Task: estimate the DFT (r2SCAN) result for Si_Al in Ti₄Al₃ (Cmmm, no. 65) (1 in 12).
Answer: substitution energy -0.52 eV